Calculated properties

crystal & symmetry & case & method & result \\
\hline
CuVF8 & P-1 & element: Li & r²SCAN+U & average binding energy of interstitial Li 5.45 eV per atom; V_avg for Li intercalation 5.45 V; volume increase of the Li-filled structure relative to the unfilled host 4.4 %; inserted Li per f.u. 1; E_hull of the Li-filled phase (that phase excluded from the hull) 30 meV/atom \\
LiNiMnO4 & Imma & element: Li & r²SCAN+U & average binding energy of interstitial Li 3.37 eV per atom; V_avg for Li intercalation 3.37 V; volume increase of the Li-filled structure relative to the unfilled host 2.8 %; inserted Li per f.u. 1; E_hull of the Li-filled phase (that phase excluded from the hull) 37 meV/atom \\
VP2O7 & P21 & element: Li & r²SCAN+U & mean binding energy of Li in the voids 3.87 eV per atom; mean voltage on filling with Li 3.87 V; swelling on filling with Li 3.3 %; energy above rivals once filled with Li -27 meV per atom; mean voltage of filling it with Li 3.87 V \\
SrMnTeO6 & P312 & element: Li & r²SCAN+U & mean binding energy of Li in the voids 2.54 eV per atom; mean voltage on filling with Li 2.54 V; swelling on filling with Li 9.1 %; energy above rivals once filled with Li 32 meV per atom; mean voltage of filling it with Li 2.54 V \\
Cu2Ni3O8 & R-3m & element: Li & r²SCAN+U & average binding energy of interstitial Li 4.57 eV per atom; V_avg for Li intercalation 4.57 V; volume increase of the Li-filled structure relative to the unfilled host 2.6 %; inserted Li per f.u. 1; E_hull of the Li-filled phase (that phase excluded from the hull) 50 meV/atom \\
LiMn(CO3)2 & P-1 & element: Li & r²SCAN+U & average binding energy of interstitial Li 3.43 eV per atom; V_avg for Li intercalation 3.43 V; volume increase of the Li-filled structure relative to the unfilled host 16.9 %; E_hull of the Li-filled phase (that phase excluded from the hull) 16 meV/atom \\
LiTiVO4 & P41 & element: Li & r²SCAN+U & average binding energy of interstitial Li 1.71 eV per atom; V_avg for Li intercalation 1.71 V; volume increase of the Li-filled structure relative to the unfilled host -0.6 %; inserted Li per f.u. 1; E_hull of the Li-filled phase (that phase excluded from the hull) -8 meV/atom \\
Mn2CrO6 & P-1 & element: Li & r²SCAN+U & average binding energy of interstitial Li 3.65 eV per atom; V_avg for Li intercalation 3.65 V; volume increase of the Li-filled structure relative to the unfilled host 4.8 %; inserted Li per f.u. 1; E_hull of the Li-filled phase (that phase excluded from the hull) 42 meV/atom \\